Calculated properties

Formula & Symmetry & Theory & Result \\
\hline
Ti₂CrIr₂PdAl₂ & P4̄m2 & r2SCAN & colour CIELAB (L*) 75; colour CIELAB (a*) -1; colour CIELAB (b*) 3; colour CIELAB (C*) 3 \\
La6RhIrPt2 & R3 & r2SCAN & bulk modulus 39 GPa \\
Mn3Fe2Cr(PO4)6 & P1 & r2SCAN+U & field gradient Vzz (Cr) -0.80 ×10²¹ V/m²; field gradient's asymmetry (Cr) 0.43; quadrupole coupling size (Cr) 2.91 MHz; highest NQR line (Cr) 1.50 MHz \\
Cu2ZrSe2S & C2/m & r2SCAN & electrons per atom (filled shells, Cu 3d) 9.7; band centre from the valence band top (filled shells, Cu 3d) -2.45 eV; electrons per atom (filled shells, Zr 4d) 2.8; electrons per atom (filled shells, Se 4p) 4.6; band centre from the valence band top (filled shells, Se 4p) -3.15 eV; electrons per atom (filled shells, S 3p) 4.8 \\
MoZn₇ & Fm3̄m & r2SCAN & colour CIELAB (L*) 76; colour CIELAB (a*) -1; colour CIELAB (b*) -8; colour CIELAB (C*) 8 \\
LaNi₂P₄ & I4/mmm & r2SCAN & nearest neighbours (Ni–P) 2.19 Å; nearest neighbours (La–P) 3.13 Å \\
Ti₄NbMn₅ & P4/mmm & r2SCAN & field gradient Vzz (Nb) -0.87 ×10²¹ V/m²; field gradient's asymmetry (Nb) 0.00; quadrupole coupling size (Nb) 6.75 MHz; highest NQR line (Nb) 1.12 MHz \\
Li2BaIrCl8 & P-1 & r2SCAN+rVV10 & volume 24.0 Å³/atom \\
Sr₂Co₃O₈ & P1̄ & r2SCAN+U & field gradient Vzz (Sr) -12.2 ×10²¹ V/m²; field gradient's asymmetry (Sr) 0.49; quadrupole coupling size (Sr) 90.3 MHz; highest NQR line (Sr) 14.8 MHz \\
LaPtIn₂ & Cmcm & r2SCAN & states at Fermi level with spin-orbit coupling 0.65 per eV per atom \\
Rb₂LiCuH₄ & Fddd & r2SCAN shifted to the HSE06 gap & refractive index at long wavelengths 1.80; electronic permittivity 3.25; refractive index at 589 nm 1.89; birefringence at long wavelengths 0.076; birefringence at 589 nm 0.111; Abbe number 12 \\
V₂PdC & P6₃/mmc & r2SCAN & mean Bader basin volume (V) 9.0 Å³; mean Bader basin volume (Pd) 18.5 Å³; mean Bader basin volume (C) 10.3 Å³ \\
Mg₃Rh₂Sn₂ & R3̄m & r2SCAN & resistivity times mean free path along worst axis 75.8 ×10⁻¹⁶ Ω m² \\
C₆H₈BrN & Pnma & r2SCAN+rVV10 shifted to the HSE06 gap & refractive index at 589 nm (along a) 1.92; refractive index at 589 nm (along b) 1.64; refractive index at 589 nm (along c) 1.90 \\
YRuIrGa₂ & I4̄m2 & r2SCAN & states at the Fermi level per eV per atom of its element (Y 4d) 0.22; states at the Fermi level per eV per atom of its element (Ru 4d) 0.30; states at the Fermi level per eV per atom of its element (Ir 5d) 0.14; states at the Fermi level per eV per atom of its element (Ga 4s) 0.014; states at the Fermi level per eV per atom of its element (Ga 4p) 0.22 \\
TaNbNiPd & P4mm & r2SCAN & interband ε2 (3 eV) 20; interband ε2 (5 eV) 13 \\
CrPN3 & Amm2 & r2SCAN & field gradient Vzz (Cr) 11.9 ×10²¹ V/m²; field gradient's asymmetry (Cr) 0.56; quadrupole coupling size (Cr) 43.1 MHz; highest NQR line (Cr) 22.6 MHz; field gradient Vzz (P) -4.26 ×10²¹ V/m²; field gradient's asymmetry (P) 0.44 \\
Ti₄TaCo & Cmmm & r2SCAN & mean Bader basin volume (Ti) 14.5 Å³; mean Bader basin volume (Ta) 21.3 Å³; mean Bader basin volume (Co) 17.0 Å³ \\
GdRh₂Si₂ & I4/mmm & r2SCAN & nearest neighbours (Rh–Si) 2.39 Å; nearest neighbours (Gd–Si) 3.12 Å \\
Hf4Zr4In3 & Immm & r2SCAN & interband ε2 (3 eV) 17; interband ε2 (5 eV) 8.1 \\
ZnVF6 & P-1 & r2SCAN+U & elastic constant (C11) 52.4 GPa; elastic constant (C12) -8.1 GPa; elastic constant (C13) 24.3 GPa; elastic constant (C22) 54.1 GPa; elastic constant (C23) 26.7 GPa; elastic constant (C33) 96.1 GPa \\
PdPt₆Ag & Amm2 & r2SCAN & mean Bader charge (Pd) 0.13 e; mean Bader charge (Pt) -0.07 e; mean Bader charge (Ag) 0.31 e \\
AgAuSb₄ & P2/m & r2SCAN+rVV10 & computed band gap 0.00 eV \\
Li₂TeCl₆ & P3̄1m & r2SCAN+rVV10 & bulk modulus 17 GPa \\